Simulation summary

Compound  Symmetry  Case  Method  Remark  Calculated band gap [eV]  expt.
Cd-Pb compound CdPb  P-6m2  -  PW91  -  0.00  -
Li2Zn2PAs  R3m  -  HSE  -  1.76  -
Co  Fm-3m  (001) surface, 15.6 Å film  GGA-PBEsol  -  0.00  bulk Co (A1, Fm-3m): band gap = 0 eV (metallic, no gap)
Pd-Au compound PdAu3  I4/mmm  (100) surface, 6.1 Å film  WC  -  0.00  -
ZrO2  -  (001) film, about 14 Å thick, with S for the outermost O  GGA-PBE  -  2.21  -
Mg4SiGe  P4/mmm  (101) surface, 3.6 Å film  GGA-PBE  -  0.61  -
(001) tetragonal tungsten silicide surface  I4/mmm  15.7 Å film  GGA-PBEsol  -  0.00  WSi2 (hexagonal, P6222): band gap = 0.4 eV (film, from temperature dependence of resistivity, resistivity versus temperature)
ordered GaSe0.5S0.5  P3m1  free-standing 2D crystal, 2 layers  PBE+D3(BJ)  -  1.79  -
Si3CGe2  Imm2  (100) surface, 9.0 Å film  GGA-PBE  doubtful: the gap is so narrow that the bands may be crossed or inverted  0.04  -
FeCoNi  P2/m  (001) surface, 12.2 Å film  GGA-PBE  -  0.00  -
Sn3S2Se4  Cm  free-standing 2D crystal, 2 layers  HSE06@PBE  -  1.35  -
WGeSi  -  (001) surface slab, about 12 Å thick ({110} on the underlying tetragonal axes), with Ta for the outermost Ge  GGA-PBEsol  -  0.00  -
zirconium tantalum carbide (ZrTa2C3)  P-3m1  (10-10) surface, 11.0 Å film  vdW-DF-cx  -  0.00  -
Sn2SSe3  -  sheet  r²SCAN  -  1.16  -
(110) zincblende Si0.5Ge0.5 surface  -  9.8 Å film, hydrogen-capped  HSE06@PBE  -  1.67  Si0.5Ge0.5 (alloy, amorphous): optical gap = 1.43 eV (film, hydrogenated a-Si,Ge:H, about 50 at.% Ge, magnetron sputtered, Tauc plot)
Al-Co compound AlCo  P-6m2  -  GGA-PBEsol  -  0.00  AlCo (Pm-3m): band gap = 0 eV (metallic, no gap)